YNi2Al3 intermetallic in #191, at the lattice parameters of YPd2Al3 by LDA (VWN) → density of states N(E) averaged over approximately EF ± 0.2 eV 0.547 states/eV per atom, largest on-site spin moment 0.000 Bohr magnetons
hcp Ag in P63/mmc by mBEEF → density of states N(E) averaged over approximately EF ± 0.2 eV 0.270 states/eV per atom, mean Fermi velocity ⟨vF⟩ 14.15 10⁵ m/s
hafnium zirconium carbide Hf2Zr2C in #164 by r²SCAN+rVV10 → density of states N(E) averaged over approximately EF ± 0.2 eV 0.617 states/eV per atom
Fe5Ga in C2/m, +2.4% uniaxial strain along [010] by MN15-L → density of states N(E) averaged over approximately EF ± 0.2 eV 0.552 states/eV per atom, spin polarization near the Fermi level -53.64 %, largest on-site spin moment 2.879 Bohr magnetons
TiMoGe2Si2 in Amm2, +1% uniaxial strain along [001] by DFT-LDA → density of states N(E) averaged over approximately EF ± 0.2 eV 0.434 states/eV per atom, strain energy 1.356 meV/atom, uniaxial stress (+ tensile, − compressive) 3.123 GPa
W2VSe4Te2 in P3m1 by r²SCAN+rVV10 → density of states N(E) averaged over approximately EF ± 0.2 eV 0.078 states/eV per atom, spin polarization near the Fermi level -84.61 %, largest on-site spin moment 1.100 Bohr magnetons
LuRuSn intermetallic in #129 by GGA-PBEsol → density of states N(E) averaged over approximately EF ± 0.2 eV 0.627 states/eV per atom, VRH shear modulus G 32.91 GPa, Young's modulus (Voigt–Reuss–Hill average) 88.70 GPa, elastic constant C11 175.9 GPa, elastic constant C12 68.92 GPa, elastic constant C13 51.81 GPa
MgAl intermetallic in #63 by DFT-LDA → density of states N(E) averaged over approximately EF ± 0.2 eV 0.418 states/eV per atom
ScPdAg intermetallic in #63, +3% shear deformation between [010] and [100] by r²SCAN+SOC → density of states N(E) averaged over approximately EF ± 0.2 eV 0.460 states/eV per atom
Ba2AgCuAs2 in P-6m2 by rev-vdW-DF2 → density of states N(E) averaged over approximately EF ± 0.2 eV 0.065 states/eV per atom
Nb2V4N3 in C2 by PBEsol+SOC → density of states N(E) averaged over approximately EF ± 0.2 eV 0.540 states/eV per atom
W3Ti intermetallic in #225 by mBEEF (remark: doubtful) → density of states N(E) averaged over approximately EF ± 0.2 eV 0.751 states/eV per atom
RuB in P63/mmc by DFT-LDA → density of states N(E) averaged over approximately EF ± 0.2 eV 0.817 states/eV per atom, mean Fermi velocity ⟨vF⟩ 3.661 10⁵ m/s
TiRu2RhAl2 intermetallic in #65, +2.4% strain applied along the [010] axis by r²SCAN → density of states N(E) averaged over approximately EF ± 0.2 eV 0.349 states/eV per atom, strain energy 7.150 meV/atom, uniaxial stress (+ tensile, − compressive) 6.932 GPa
scandium rhodium copper boride Sc2Rh4Cu2B in #139 by MS1 → density of states N(E) averaged over approximately EF ± 0.2 eV 0.296 states/eV per atom
Pd2AgZn intermetallic in #225, P = 16 GPa by HISS → density of states N(E) averaged over approximately EF ± 0.2 eV 0.112 states/eV per atom
hafnium sulfide Hf2S in #194, -2.4% (10-10) biaxial strain by mBEEF → density of states N(E) averaged over approximately EF ± 0.2 eV 0.342 states/eV per atom, strain energy 18.11 meV/atom, average in-plane normal stress (+ tensile, − compressive) -6.337 GPa
delta′-NbN in #194, -1.5% strain applied along the [1-100] axis by WC+SOC → density of states N(E) averaged over approximately EF ± 0.2 eV 0.204 states/eV per atom, mean Fermi velocity ⟨vF⟩ 4.402 10⁵ m/s
rubidium sodium calcium fluoride Rb2NaCaF6 in #225, P = 6 GPa by r²SCAN (remark: doubtful: a missing or small moment may come from starting with too little spin, or none) → density of states N(E) averaged over approximately EF ± 0.2 eV 1.866 states/eV per atom
HfSn3Zr4N2 in Fmmm, on the lattice of HfTi3Zr4N2 by HSE03 (remark: doubtful) → density of states N(E) averaged over approximately EF ± 0.2 eV 0.393 states/eV per atom
LiGa2Ge in P4/mmm by GGA-PBEsol → density of states N(E) averaged over approximately EF ± 0.2 eV 0.303 states/eV per atom, VRH shear modulus G 18.14 GPa, Young's modulus (Voigt–Reuss–Hill average) 49.25 GPa, elastic constant C11 78.75 GPa, elastic constant C12 42.62 GPa, elastic constant C13 46.80 GPa
SrAg2PbS4 in I-42m, +0.75% uniaxial strain along [100] by AM05 → density of states N(E) averaged over approximately EF ± 0.2 eV 0.578 states/eV per atom
Pb3Ge5 in Amm2, on the lattice of Sn3Ge5 by mBEEF → density of states N(E) averaged over approximately EF ± 0.2 eV 0.138 states/eV per atom
TaZnAl in P4/nmm, on the lattice of TaAuAl by GGA-PBEsol → density of states N(E) averaged over approximately EF ± 0.2 eV 0.485 states/eV per atom, direction-averaged Drude plasma frequency 5.000 eV, basal-plane Drude plasma energy ħω_p 5.556 eV, Drude ħω_p (c-axis component) 3.642 eV, ρ0λ averaged over transport directions 12.06 10⁻¹⁶ Ω m², resistivity–mean free path product in the basal plane 9.802 10⁻¹⁶ Ω m²